DFT results

LDA gives AlAgRbF$_{6}$ in C2 a volume per atom of 16 A^3/atom.
r2SCAN gives GaInAg$_{2}$S$_{4}$ in I-4 a heat of formation of -0.6 eV/atom.
r2SCAN predicts that CuSbS in Pmn2$_{1}$ has a bulk modulus K of 78 GPa.
HSE06+D3 predicts that HBr phase III (at 0.5 GPa) has a min. optical phonon freq. at Γ (imag. as negative) of 42.62 cm^-1.
rev-vdW-DF2 gives IrKSe$_{2}$ in R3m a c$_{13}$ of 33.81 GPa, a c$_{33}$ of 74.64 GPa, a c$_{44}$ of 25.73 GPa, a ν$_{H}$ of 0.275, a longitudinal sound speed in the polycrystalline material of 3.826 km s⁻¹ and a polycrystalline transverse sound velocity of 2.131 km s⁻¹.
MS2 predicts that YCuSn in P63mc (on the lattice of ZrCuSn) has a density of states within about 0.2 eV of the Fermi energy of 0.197 states/eV per atom.
PBEsol gives SnSiO$_{4}$ in P6$_{3}$ a hole conductivity effective mass (directional harmonic mean) of 2.984 m0 and a highest Γ-point phonon frequency of the simulation cell of 1128 cm^-1.
LDA gives AlScYN$_{3}$ in P3m1 (remark: doubtful: the gap is so narrow that the bands may be inverted) a m$_{e}$* of 0.27 m0.